First-principles data

compound, symmetry, case, functional, remark, result, lab value
LiZnAs (lithium zinc arsenide), #216, on the lattice of LiZnP, MVS, -, calculated energy gap 1.63 eV, unstrained LiZnAs (F-43m): band gap 1.5 eV (direct)
BaPbF4, P4/mmm, -, r2SCAN meta-GGA, -, volume per atom 18.5 Å³/atom, -
In2MnZnF6, #225, -, PBEsol+DMFT, -, largest screened d-shell local moment in the paramagnetic phase 4.908 Bohr magnetons; largest instantaneous d-shell moment m_inst 4.917 Bohr magnetons, -
Li6PO5F, #216, -, SOGGA, -, volume per atom 10.3 Å³/atom, -
Sr2CrNbO6, #12, +1% uniaxial strain along [010], r²SCAN+rVV10, not the ground state, largest on-site spin moment 2.486 Bohr magnetons, -
HfZrMoAu, #216, -, PET-OMat-S (machine-learned potential), -, ΔE_f -0.28 eV/atom, -
ordered AlTe0.25Se0.25S0.5, #160, at 1 GPa, HSE06+D3(BJ), -, calculated minimum direct band gap 2.062 eV, -
NbPt2, #139, -, BLYP, -, ΔE_f -0.71 eV/atom, -
Be2ZnSe2Te, I-4m2, -, DFT (PBEsol), -, ΔE_f -0.58 eV/atom, -
BaPdTe2, #119, -, HSE06 hybrid DFT, -, calculated energy gap 0.00 eV, -
TaAu5, #12, at 6 GPa, DFT (PBEsol), without LO-TO splitting, highest-frequency Γ mode without LO–TO splitting 173 1/cm, -
MgLaScCd, F-43m, -1% uniaxial strain along [100], r²SCAN+D3(BJ), -, density of states N(E) averaged over approximately E_F ± 0.2 eV 1.108 states/eV per atom; average v_F 2.627 10⁵ m/s; ΔE vs. the undeformed cell 0.440 meV atom⁻¹; axial stress under uniaxial loading (tensile positive) -0.569 GPa, -